First-principles data

B2 RuAl (Pm-3m), +0.75% biaxial strain in the (110) plane / r2SCAN / density of states within about 0.2 eV of the Fermi energy 0.771 states/eV per atom / mean Fermi speed 5.736 10⁵ m/s / strain energy 1.985 meV/atom / mean biaxial stress (tension positive) 3.109 GPa